When TaGe (space group Pnma) is calculated with r²SCAN, the second-largest principal plasma energy ħω_p as a fraction of the largest is 0.92, the flat-surface solar absorptance is 45 %, the visible light transmittance of a film 10 nm thick is 20 %, the −ε$_1$/ε$_2$ at 633 nm is 0.00, the reflectivity at 633 nm is 51 % and the polarised reflectance contrast ΔR at 633 nm is 4 points.
We ran PBEsol on BaAuSb (space group P63/mmc) and found that its E$_f$ is -0.93 eV atom⁻¹.